NbO2Br (Pbcm) / r2SCAN+D4 / density 4.84 g/cm³ / energy above competing phases -9 meV/atom
LaZnGa (Pnma) / r²SCAN / density 6.72 g/cm³ / cohesive energy 3.37 eV/atom / states at Fermi level 0.317 per eV per atom
RbAc₂Ag₅Sn (P-6m2) / r²SCAN / density 7.35 g/cm³ / cohesive energy 3.13 eV/atom / states at Fermi level 0.335 per eV per atom
baddeleyite-type scandium oxide fluoride / r2SCAN+rVV10 / density 3.90 g/cm³ / energy above competing phases -23 meV/atom / cohesive energy 6.78 eV/atom